DFT results

[PET-OMat-S (machine-learned potential)] aluminum niobium oxide AlNbO₄ [I4₁md], point defect Hg_Al, 1 in every 6 substituted: substitution energy = 8.56 eV